First-principles data

compound & case & theory & remark & result \\
\hline
amorphous oxide of Ga and Zn in the atomic ratio 1:2 & Zn atom (bonded to 4 O; 2.59 Å from the defect) at interstitial H (charge -1; as a hydroxyl; nearest metals Ga at 2.5 Å, Zn at 2.6 Å, Ga at 2.7 Å, Zn at 2.7 Å and Zn at 2.7 Å) & r²SCAN & such values missed their lab check; a learned potential made the glass; metals trap two of the electrons, and in HSE06 such forms are almost never as stable as charge +1 & QCC C_Q for Zn-67 -17.5 MHz; electric field gradient asymmetry parameter 0.85 \\
bare Ta(110) surface & ordered monolayer of the thiol C11H24S (R-SH → RS* + ½ H2, R = undecyl), 3.72 molecules/nm², 2 per cell & optB88-vdW on rev-vdW-DF2 geometries & not checked against measurements; noisy by about 0.05 eV & bare-substrate work function 4.99 eV \\
Si$_{30}$B$_8$O$_{72}$ model of borosilicate glass with four B for every 15 Si & one H2O molecule & r²SCAN on r²SCAN+rVV10 geometries & not checked against measurements; the glass is a bond-switching model & E(host + gas) − E(host) − E(free gas) at the most stable site (median of 5 cells) -0.41 eV \\
reaction Cu(hfac)(cod)* → Cu(cyclo[CCH2CH2CHCHCH2CH2CH])(hfac)* + H* on Al/Cu-terminated θ-CuAl2(101) & cod: 1,5-cyclooctadiene, hfac: hexafluoroacetylacetonate & optB88-vdW//rev-vdW-DF2 & this method puts whole depositions too far uphill & ΔE of reaction with adsorbates at infinite separation 0.11 eV \\
diamond(100)(2×1) with each dimer atom capped by one F & etch step F(g) → F (on the site's own C), with the surface's C-C parted (the first reaction of F• near the C-C back bond of (*C)2(*CF)CF), A = 1.01 nm² per surface cell & transition-state theory on HSE06-D3(BJ)//r²SCAN+rVV10 & this method missed its lab check on barriers; another bond may react more easily; semilocal DFT tends to lower or remove radicals' barriers & log10 of the rate of passing over the activation barrier in s⁻¹ per available site, gas reactant at 1 Torr, 25 °C -43.8; log10 of the rate of passing over the activation barrier in s⁻¹ per available site, gas reactant at 1 Torr, 250 °C -23.4; log10 of the rate of passing over the activation barrier in s⁻¹ per available site, gas reactant at 1 Torr, 600 °C -12.5 \\
SiO2 on Si0.75Ge0.25(001) strained to Si & Si dangling bond (backed by two Si and one Ge, a centre of the Pb family) near the interface, 0.9 Å into the Si0.75Ge0.25 from interface 1, total charge 0, reaction: Si-H + NH3 → Si-NH2 + H2 & r²SCAN & one path at one site in one model; not checked against measurements & initial-state energy E$_{IS}$ referenced to the isolated neutral passivated dangling bond and NH$_3$(g) -0.06 eV; E(TS) w.r.t. isolated passivated site (q = 0) + gas-phase NH$_3$ 1.38 eV; FS energy vs. lone neutral passivated center and NH$_3$(g) 0.08 eV \\
amorphous In-Zn oxide (In:Zn = 1:3) & O atom (bonded to 1 In and 3 Zn; 3.40 Å from the defect) at an O vacancy holding one H (charge -1; as H on metal; the missing O was bonded to 1 In and 3 Zn; nearest metals Zn at 1.9 Å, Zn at 2.1 Å, Zn at 2.1 Å, In at 2.2 Å and Zn at 3.1 Å) & r²SCAN & such values missed their lab check; a learned potential made the glass; it may ionize in a larger cell; metals trap two of the electrons, and in HSE06 such forms are almost never as stable as charge +1; the sign means little, as η is near 1 & ¹⁷O quadrupolar coupling constant C_Q 2.01 MHz; electric field gradient asymmetry parameter 0.90 \\
rearranged amorphous InGaZnO$_4$ with OH, then modified by adding 3.4 HCl per nm² & recoil ejection of Cl from the surface, outermost Cl atom with 1 Cl-Zn bond to the surface, 5.656 eV recoil along the outward surface normal, 1.16 nm² cell, 0 K, single trajectory & r²SCAN molecular dynamics & the fragment may still share charge with the slab where its flight was stopped; a learned potential made the glass & local magnetic moment in the atomic spheres of the Cl at 89.8 fs 0.24 μ_B \\